{"formula": "fcc Rh(100) with 7.8 O atoms per nm², deposited at random and annealed", "case": "mean of 2 samples, 116 Å² surface cell", "xc": "DFT (r2SCAN)", "remark": "not checked against measurements", "k∥-conserving fraction of electron reflection": 0.20, "fraction of electrons reflected into a different band": 0.52}
{"formula": "hcp Ru(0001) with 4.0 nm⁻² of Cl, randomly deposited and then annealed", "case": "arithmetic mean, n = 2 samples, simulation cell 101 Å² in area", "xc": "DFT (r2SCAN)", "remark": "not checked against measurements; the samples are probably one ordered structure", "k∥-conserving fraction of electron reflection": 0.67, "fraction of electrons reflected into a different band": 0.31}
{"formula": "CsCl-structure RuAl(100) (Al-terminated) with one C_ads per cell", "case": "surface cell area 142 Å²", "xc": "DFT (r2SCAN)", "remark": "not checked against measurements; a wider cell would probably scatter more", "k∥-conserving fraction of electron reflection": 0.73, "fraction of electrons reflected into a different band": 0.14}
{"formula": "Al-terminated θ-CuAl2(110) under a thin melt-quenched Al2O3 layer", "case": "layer of 49 atoms per nm², mean of 2 samples, cut with its top layer 1.35 Å above the next (Al) layer, termination variant 1, 163 Å² surface cell", "xc": "DFT (r2SCAN)", "remark": "not checked against measurements; a learned potential made the layer", "k∥-conserving fraction of electron reflection": 0.37, "fraction of electrons reflected into a different band": 0.45}
{"formula": "fcc Ir(100) roughened by a two-layer-high mound of about one monolayer of its own atoms", "case": "118 Å² surface cell", "xc": "DFT (r2SCAN)", "remark": "not checked against measurements", "k∥-conserving fraction of electron reflection": 0.18, "fraction of electrons reflected into a different band": 0.48}
{"formula": "bcc Mo(100) roughened by 0.5 monolayer of its own atoms on random lattice sites and then with 3.8 Cl atoms per nm², deposited at random and annealed", "case": "arithmetic mean, n = 2 samples, simulation cell 159 Å² in area", "xc": "DFT (r2SCAN)", "remark": "not checked against measurements; the bare face reconstructs in this cell", "k∥-conserving fraction of electron reflection": 0.32, "fraction of electrons reflected into a different band": 0.44}
{"formula": "(111) surface of Al3Zr in the L1_2 structure after adsorption of one O atom per simulation cell", "case": "surface cell area 116 Å²", "xc": "DFT (r2SCAN)", "remark": "not checked against measurements; a wider cell would probably scatter more", "k∥-conserving fraction of electron reflection": 0.85, "fraction of electrons reflected into a different band": 0.23}
{"formula": "face-centered cubic Al(111) coated with a thin melt-quenched TiN film", "case": "surface cell of 111 Å², layer of 43 atoms/nm², ensemble average over 2 samples", "xc": "DFT (r2SCAN)", "remark": "not checked against measurements; a learned potential made the layer; so thin a layer can crystallize, which makes the result depend on the cell", "k∥-conserving fraction of electron reflection": 0.19, "fraction of electrons reflected into a different band": 0.11}
{"formula": "CsCl-type ScAl(110) with one H adatom per surface cell", "case": "surface cell area 128 Å²", "xc": "DFT (r2SCAN)", "remark": "not checked against measurements; the bare face reconstructs in this cell", "k∥-conserving fraction of electron reflection": 0.90, "fraction of electrons reflected into a different band": 0.04}
{"formula": "fcc Cu(100) with 7.8 Al atoms per nm², deposited at random and annealed", "case": "mean of 2 samples, 102 Å² surface cell", "xc": "DFT (r2SCAN)", "remark": "not checked against measurements; the added atoms have clustered", "k∥-conserving fraction of electron reflection": 0.28, "fraction of electrons reflected into a different band": 0.00}
{"formula": "bcc W(110) surface with one Cl adatom per surface cell", "case": "surface cell area 114 Å²", "xc": "DFT (r2SCAN)", "remark": "not checked against measurements", "k∥-conserving fraction of electron reflection": 0.86, "fraction of electrons reflected into a different band": 0.11}
{"formula": "SiO2/IrAl(110) interface with a thin melt-quenched SiO2 layer on CsCl-type IrAl", "case": "surface cell of 101 Å², layer of 38 atoms/nm², ensemble average over 2 samples", "xc": "DFT (r2SCAN)", "remark": "not checked against measurements; a learned potential made the layer; a wider cell would probably scatter more", "k∥-conserving fraction of electron reflection": 0.79, "fraction of electrons reflected into a different band": 0.12}
{"formula": "P21/m AuAl(010) with one adsorbed O atom per cell", "case": "160 Å² surface cell, cell with β = 92°", "xc": "DFT (r2SCAN)", "remark": "not checked against measurements; includes a change of the whole surface's reconstruction; a wider cell would probably scatter more", "k∥-conserving fraction of electron reflection": 0.74, "fraction of electrons reflected into a different band": 0.30}
{"formula": "Al-terminated C2/m CuAl(001) roughened by a half-monolayer strip of its own atoms between two straight steps", "case": "cut with its top layer 0.22 Å above the next (Al) layer, termination variant 1, steps about 12.0 Å apart, 97 Å² surface cell, cell with β = 125°", "xc": "DFT (r2SCAN)", "remark": "not checked against measurements; the bare face reconstructs in a wider cell", "k∥-conserving fraction of electron reflection": 0.37, "fraction of electrons reflected into a different band": 0.43}
{"formula": "Al-terminated CsCl-type NiAl(100) under a thin melt-quenched SiC layer", "case": "layer of 44 atoms per nm², mean of 2 samples, 131 Å² surface cell", "xc": "DFT (r2SCAN)", "remark": "not checked against measurements; a learned potential made the layer", "k∥-conserving fraction of electron reflection": 0.38, "fraction of electrons reflected into a different band": 0.13}
{"formula": "fluorite-type NiSi2(111) (Si termination) annealed after random deposition of 7.3 nitrogen atoms per nm²", "case": "slab cut with its surface layer 0.78 Å above the adjacent (Ni) layer, cell cross section 151 Å², mean of 2 samples", "xc": "DFT (r2SCAN)", "remark": "not checked against measurements", "k∥-conserving fraction of electron reflection": 0.62, "fraction of electrons reflected into a different band": 0.36}
{"formula": "Al-terminated θ-CuAl2(001) under a thin melt-quenched TiN layer", "case": "surface cell of 144 Å², layer of 44 atoms/nm², ensemble average over 2 samples", "xc": "DFT (r2SCAN)", "remark": "not checked against measurements; a learned potential made the layer; so thin a layer can crystallize, which makes the result depend on the cell", "k∥-conserving fraction of electron reflection": 0.70, "fraction of electrons reflected into a different band": 0.36}
{"formula": "Al-terminated θ-CuAl2(001) with 8.3 O atoms per nm², deposited at random and annealed", "case": "arithmetic mean, n = 2 samples, simulation cell 144 Å² in area", "xc": "DFT (r2SCAN)", "remark": "not checked against measurements", "k∥-conserving fraction of electron reflection": 0.55, "fraction of electrons reflected into a different band": 0.38}
{"formula": "(110) surface of Os2Al3-type Ru2Al3 after random deposition of 7.7 O atoms per nm² and annealing", "case": "arithmetic mean, n = 2 samples, simulation cell 155 Å² in area", "xc": "DFT (r2SCAN)", "remark": "not checked against measurements", "k∥-conserving fraction of electron reflection": 0.54, "fraction of electrons reflected into a different band": 0.51}
{"formula": "L10 TiAl(111) with 8.1 O atoms per nm², deposited at random and annealed", "case": "mean of 2 samples, 111 Å² surface cell", "xc": "DFT (r2SCAN)", "remark": "not checked against measurements", "k∥-conserving fraction of electron reflection": 0.38, "fraction of electrons reflected into a different band": 0.08}
{"formula": "hexagonal close-packed Ru(10-11) coated with a thin melt-quenched SiO2 film", "case": "coverage 40 atoms/nm², average of 2 configurations, top two substrate layers 0.34 Å apart as cut, 105 Å² surface cell", "xc": "DFT (r2SCAN)", "remark": "not checked against measurements; a learned potential made the layer", "k∥-conserving fraction of electron reflection": 0.40, "fraction of electrons reflected into a different band": 0.63}
{"formula": "CsCl-type RuSi(110) roughened by 0.5 monolayer of its own atoms on random lattice sites", "case": "mean of 2 samples, 96 Å² surface cell", "xc": "DFT (r2SCAN)", "remark": "not checked against measurements; a wider cell would probably scatter more", "k∥-conserving fraction of electron reflection": 0.74, "fraction of electrons reflected into a different band": 0.27}
{"formula": "I4/mmm Pt2Si(112) under a thin melt-quenched TiN layer", "case": "surface cell of 137 Å², layer of 44 atoms/nm², ensemble average over 2 samples", "xc": "DFT (r2SCAN)", "remark": "not checked against measurements; a learned potential made the layer; so thin a layer can crystallize, which makes the result depend on the cell", "k∥-conserving fraction of electron reflection": 0.42, "fraction of electrons reflected into a different band": 0.36}
{"formula": "Si-terminated fluorite CoSi2(111) under a thin melt-quenched Si3N4 layer", "case": "overlayer: 48 atoms/nm², samples averaged: 2, as-cut height of top layer over next (Co) layer: 0.77 Å, surface cell: 147 Å²", "xc": "DFT (r2SCAN)", "remark": "not checked against measurements; a learned potential made the layer", "k∥-conserving fraction of electron reflection": 0.33, "fraction of electrons reflected into a different band": 0.52}